DFT results

| Formula | Symmetry | Theory | Remark | ⟨v_F⟩ [10⁵ m/s] |
|---|---|---|---|---|
| rock-salt InSb | Fm-3m | MS2 | doubtful | 10.25 |
| hcp aluminum | - | WC | doubtful | 14.81 |